Computed values

Formula & Symmetry & Case & Theory & Remark & Result \\
\hline
SiH$_{4}$ on Ru/Si-terminated CsCl-type RuSi(110) precovered with 14.4 Si atoms per square nanometre & - & slab area 0.97 × 10⁻¹⁴ cm² per cell & rev-vdW-DF2 & this method missed its lab check on clean surfaces & adsorbate binding energy (negative = attractive) -0.22 eV \\
(111) surface of silicon with every outermost atom terminated by a single hydrogen atom & - & etch step (*Si)SiI3 + HF(g) → *SiH + SiI3F(g) (HF breaking the last Si-Si back bond), simulation box with 1.15 nm² in-plane area & r²SCAN+rVV10 & its k-points omit Γ, so the gap may be too wide & lowest unoccupied energy level of the slab relative to vacuum after the reaction step and removal of any gaseous product -3.62 eV \\
Cl/Mo(100) at a coverage of 5.1 atoms/nm² & - & recoil ejection of Cl from the surface, PKA: outermost Cl with 2 Cl–Mo bonds to the surface, direction: outward normal, cell: 0.79 nm², temperature: 0 K & r²SCAN molecular dynamics & this method missed its lab check on differences between elements' cohesive energies; the fragment may still share charge with the slab where its flight was stopped; from the kinematics of one elastic head-on hit from behind, so not a sputtering threshold & E$_{min}$ for He ions to deliver the threshold recoil 13.1 eV; E$_{min}$ for Ne ions to deliver the threshold recoil 5.15 eV; E$_{min}$ for Ar ions to deliver the threshold recoil 4.78 eV; E$_{min}$ for Kr ions to deliver the threshold recoil 5.70 eV; E$_{min}$ for Xe ions to deliver the threshold recoil 7.12 eV; threshold electron energy for knock-on ejection 71.9 keV \\
amorphous SiOCN with 11% H (modelled as Si40O40N18C10H14) & - & reaction Si-O + HCl → Si-Cl + H-O of one molecule with one Si-O bond, at one 1.6 Å bond picked as typical, with the attacked Si bonded to 4 O, and the leaving O to 2 Si at an angle of 142° to the bond & transition-state theory on r²SCAN+rVV10 & not checked against measurements; the glass is a bond-switching model; may be several orders of magnitude too high; the attacked bond doesn't fully break; no tunnelling or back reaction & common logarithm of the rate constant in s⁻¹ at T = 25 °C, given a molecule neighboring the bond -18.9; log10 of the reaction rate per bond in s⁻¹ at 25 °C, in equilibrium with the gas at 1 bar -23.2 \\
a-In$_{2}$O$_{3}$ & - & O atom (bonded to 4 In at 2.06 to 2.31 Å), defect-free, melt-quenched sample 6 & LAK on r²SCAN geometries & such values missed their lab check; a learned potential made the glass & C_Q (e²qQ/h) of ¹⁷O 3.18 MHz \\
the reaction PF2* → PF* + F* on Al/Ru-terminated RuAl(110) & - & - & r²SCAN+rVV10//rev-vdW-DF2 & not checked against measurements; the slab's lower magnetic state isn't used & reaction energy with each species adsorbed separately -0.06 eV \\
aluminum nitride (AlN) & - & vacancy–Ga complex ($\mathrm{V_{N}}$–$\mathrm{Ga_{Al}}$), charge -2, spin 1/2, about Cs symmetry, nucleus: Al with 3 N at 1.99 to 2.01 Å, with the most spin & PBEsol on HSE06 geometries & - & quadrupole coupling constant C$_{Q}$(²⁷Al) 5.04 MHz; spin density integrated over the atom's Voronoi cell 0.198 electrons \\
zirconium disilicide (ZrSi$_{2}$) & Cmcm & V_Zr–O complex, O adjacent to 2 Si, relative to the defect-free crystal and gas-phase O$_{2}$, pure Zr as reservoir for the removed Zr & RPBE on rescaled r²SCAN geometries & not checked against measurements & heat of solution without zero-point correction 1.78 eV; energy of solution corrected for zero-point vibrations using r2SCAN frequencies 1.81 eV \\
In-Ga-O in the amorphous phase (In:Ga at. ratio 1:2) & - & Ga atom (bonded to 4 O; to 5 O without the defect; 2.32 Å from the defect) at an O vacancy (charge 0; the missing O was bonded to 3 Ga; nearest metals Ga at 1.4 Å, Ga at 1.6 Å, Ga at 2.3 Å, In at 3.2 Å and In at 3.7 Å) & LAK on r²SCAN geometries & such values missed their lab check; a learned potential made the glass; includes a lasting rearrangement of the glass & ⁷¹Ga quadrupolar coupling constant C_Q -18.6 MHz \\
zirconium trialuminide (Al$_{3}$Zr) & I4/mmm & free-standing (110) nanofilm (thickness 1.27 nm), D0₂₃ structure, 9 atomic layers, Al-terminated on both faces, 300 K, current along [1-1-1] & PBEsol + non-self-consistent spin-orbit coupling on rescaled r²SCAN geometries & not checked against measurements & ballistic-limit G/W (chemical potential shift Δμ = -0.2 eV) 5.17 G₀/nm; ballistic-limit G/W (chemical potential shift Δμ = -0.1 eV) 5.10 G₀/nm; ballistic-limit G/W (chemical potential shift Δμ = +0.1 eV) 4.88 G₀/nm; ballistic-limit G/W (chemical potential shift Δμ = +0.2 eV) 5.14 G₀/nm \\
aqueous Si–Si bond cleavage in Si(SiH$_{3}$)$_{2}$F-SiH$_{3}$ (a cluster model of silicon) by H2O with the assistance of NH$_{3}$ & - & 3 additional explicit H₂O, etchant at 1 mol L⁻¹, associative reaction path & LC-ωPBE-D3(BJ)/SMD//B3LYP-D4 & this method missed its lab check & Gibbs free energy of activation ΔG‡ at 25 °C for the greatest climb from the reactants or any previously reached minimum 58.8 kJ/mol; log10 of the pseudo-first-order Eyring rate constant per bond in s⁻¹ at 25 °C and 1 mol/L etchant 2.5 \\
an extra Ir atom in amorphous SiOₓ with x = 1.5 & - & charge -1, Fermi level at mid-gap, mean over cells' lowest sites & HSE06 on r²SCAN geometries & not checked against measurements; the glass is a bond-switching model & solution energy relative to an isolated Ir atom -5.25 eV \\
breaking of the Si-O bond in a cluster model of SiO$_{2}$, Si(OSiH$_{3}$)F$_{2}$-OSiH$_{3}$, on reaction with HF$_{2}$⁻ in the aqueous phase & - & 2 additional explicit H₂O, etchant at 1 mol L⁻¹, associative reaction path & LC-ωPBE-D3(BJ)/SMD//B3LYP-D4 & this method missed its lab check & Gibbs free energy of activation ΔG‡ at 25 °C for the greatest climb from the reactants or any previously reached minimum 36.8 kJ/mol; log10 of the pseudo-first-order Eyring rate constant per bond in s⁻¹ at 25 °C and 1 mol/L etchant 6.3 \\
an O vacancy near the interface of SiO2 on Si(111) & - & 4.5 Å into the amorphous SiO2 from interface 1, at a site bonded to 2 Si & DFT (r2SCAN) & one site in one model; the same calculation in HSE06 missed its lab check & disproportionation energy U_eff for 2 D^q → D^(q+1) + D^(q−1), q = +1 -1.13 eV \\
In-Zn-O in the amorphous phase (In:Zn at. ratio 1:5) & - & O atom (bonded to 1 In and 3 Zn; 3.05 Å from the defect) at an O vacancy (charge +2; the missing O was bonded to 4 Zn; nearest metals Zn at 2.1 Å, Zn at 2.4 Å, Zn at 2.5 Å, Zn at 3.1 Å and Zn at 3.2 Å) & DFT (r2SCAN) & not checked against measurements; a learned potential made the glass; includes a lasting rearrangement of the glass; without the cell's charged background, about 0.2 eV higher per unit of positive charge; with the core hole its sign may differ & O 1s binding energy shift in the initial-state approximation, relative to the O mean in the pristine film 0.28 eV; initial-state contribution to the O 1s binding energy shift, referenced to the same atom with no defect present 0.23 eV \\
gaseous Cr(CO)4 & - & name: tetracarbonylchromium & CCSD(T)//ωB97X-D3(BJ) & not checked against measurements & VEA 1.53 eV; vertical electron detachment energy of the anion 1.97 eV \\